PBEsol run on MgCu2S2Se (space group I-4m2) finished: lowest zone-center optical phonon frequency (negative if imaginary) = 75.30 cm-1
LDA run on tetragonal Pb3Ga2O6 (space group I4/mmm) finished: electron effective mass = 0.37 m_0
GFN1-xTB (tight binding) run on rhombohedral graphite (carbon), +2% uniaxial strain along [11-20], other dimensions held finished: lowest zone-center optical phonon frequency (negative if imaginary) = 774.3 cm-1
PBEsol run on rhombohedral ordered Ga0.8Al0.2P0.2As0.8 (space group R3m) (remark: doubtful) finished: mean high-frequency relative permittivity = 12.34, long-wavelength index of refraction (isotropic average) = 3.513
LDA run on cubic MnNi2 (space group Fd-3m) (remark: not the ground state) finished: density of states N(E) averaged over approximately EF ± 0.2 eV = 1.037 states/eV per atom, spin polarization P close to the Fermi level = -44.28 %, maximum atom-resolved spin moment = 3.326 Bohr magnetons
N12 run on tetragonal ordered CdSe0.125Te0.875 (space group P-42m) finished: heat of formation = -0.40 eV atom⁻¹
PBEsol run on hexagonal AgCu6In (space group P-6m2) finished: average volume per atom = 13.2 Å³ per atom
PET-OMat-S (machine-learned potential) run on monoclinic ordered Ta0.75Nb0.25As0.25P0.75 (space group Cm) finished: shear modulus (VRH average) = 107.0 GPa, VRH-averaged elastic modulus E = 271.4 GPa, maximum zone-centre phonon frequency ω_max of the modelled cell = 395.1 cm-1, mixing enthalpy with respect to Cm Nb4AsP3 and Cm Ta4AsP3 = 1.424 meV/atom, Hill-averaged Poisson ratio = 0.269, polycrystalline longitudinal elastic wave velocity vl = 5.762 km/s